Task: estimate the r2SCAN+rVV10 result for BaPb2GeCl8 in P2/m.
Answer: calculated least direct gap 3.76 eV and calculated band gap with spin-orbit coupling 3.14 eV

Q: What does HSE give for RaCuTe2O7 in #40?
A: The calculated least direct gap is 3.73 eV and the calculated band gap with spin-orbit coupling is 3.62 eV.

Task: estimate the HSE result for lomonosovite (Na5Ti2Si2O9(PO4)).
Answer: calculated least direct gap 4.43 eV and calculated band gap with spin-orbit coupling 4.39 eV

Task: estimate the HSE result for Na3Sc2NpS6 in C2/m.
Answer: calculated least direct gap 1.81 eV

Q: What does HSE give for Ba2MnNbO6 in #15?
A: The calculated least direct gap is 2.68 eV.

Task: estimate the HSE result for C34H30O8 in #2.
Answer: calculated least direct gap 2.90 eV and calculated band gap with spin-orbit coupling 2.90 eV

Task: estimate the HSE result for RbV5S8 in #8.
Answer: calculated least direct gap 1.47 eV

Q: What does HSE give for DyHIBr in #160 (remark: 4f levels left out)?
A: The calculated least direct gap is 4.29 eV, the calculated band gap with spin-orbit coupling is 3.83 eV and the calculated least direct gap with spin-orbit coupling is 4.03 eV.